Computed values

## Zn (space group #69)
GGA-PBEsol results
density of states within about 0.2 eV of the Fermi level: 0.239 states/eV per atom

## AlB5N6 (space group #156), +1% axial strain in the [1-100] direction
GFN1-xTB (tight binding) results
energy relative to the unstrained cell: 1.283 meV/atom
uniaxial stress, positive in tension: 6.061 GPa

## Al2AsSb (space group R3m)
PBE0 results
theoretical band gap: 1.72 eV

## Cd5S2Se2Te (space group I-4m2), +1.5% biaxial strain in the (100) plane
r2SCANh results
theoretical smallest direct gap: 1.313 eV

## Ga3AsSb2 (space group #119), -2.4% axial strain in the [001] direction
r²SCAN results
volume: 26.5 Å³/atom

## Sb4S3Se3 (space group #11), (001) biaxial strain, ε = -1%
PBE+D3(BJ) results
hole mass (harmonic mean over directions): 0.489 m_e
energy relative to the unstrained cell: 1.397 meV/atom
mean in-plane stress, positive in tension: -0.885 GPa

## AlAgTe2 (space group #113)
r²SCAN results
density: 6.216 g/cm³
mean distance to the nearest neighbour: 2.781 Å
lattice constant a: 7.161 Å
lattice constant c: 4.064 Å
mean distance from the Al site to its 6 nearest neighbours: 2.907 Å

## MoZrCrN3 (space group #156)
MACE-MPA-0 (machine-learned potential) results
remark: not the ground state
elastic constant C44: 92.31 GPa
highest zone-centre vibration of the computed cell: 475.2 cm⁻¹
Poisson's ratio (Hill average): 0.351
longitudinal speed of sound in a polycrystal: 6.517 km/s
transverse speed of sound in a polycrystal: 3.125 km/s
elastic Debye temperature: 479.9 K

## B2 CaHg
GGA-PBE results
bulk modulus: 36 GPa

## CdZn3S3Se (space group #160)
GGA-PBEsol results
lowest optical phonon at the zone centre (negative if imaginary): 60.61 cm⁻¹
mean electronic relative permittivity: 6.505
long-wavelength refractive index (mean over directions): 2.550

## Ba3Zr2O7 (space group #139)
GGA-PBEsol results
lattice constant a: 4.189 Å
lattice constant c: 21.78 Å
density: 6.139 g/cm³
mean distance to the nearest neighbour: 2.257 Å
shortest distance from O to its first shell of neighbours: 2.087 Å
longest distance from O to its first shell of neighbours: 2.119 Å

## W4SeTe7 (space group P3m1), -3% uniaxial strain along [1-100], other dimensions held
revTPSS results
electron effective mass: 0.42 m_e